First-principles data

With BEEF-vdW on rev-vdW-DF2 geometries, we obtain for an ordered monolayer of the carboxylic acid C13H26O2 (R-COOH → RCOO* + ½ H2, R = dodecyl) on bare Cu(100) (5.26 molecules per nm², 2 per cell) (remark: this kind of calculation missed its lab check; such changes were mostly too negative) a ΔΦ of -0.63 eV.
With optB88-vdW on rev-vdW-DF2 geometries, we obtain for an ordered monolayer of the amine C10H6F17N (R-NH2 → RNH2*, R = 1H,1H,2H,2H-perfluorodecyl) on bare monoclinic HfO2(001) (1.9 molecules per nm², 1 per cell) (remark: this kind of calculation missed its lab check; such changes were mostly too negative) a work function shift ΔΦ on coating (vacuum-level step, excluding band bending) of -0.65 eV.